LiCa2Y3S6 (C2/m, No. 12) was studied in r²SCAN+SOC, where its computed band gap equals 0.00 eV.
A neutral vacant W site in NbWMo2 (P4/mmm, No. 123) (32-atom supercell, elemental reference states) was studied in HSE06 hybrid DFT (remark: doubtful: it includes the strain energy of another functional's geometry), where its formation enthalpy equals 5.35 eV.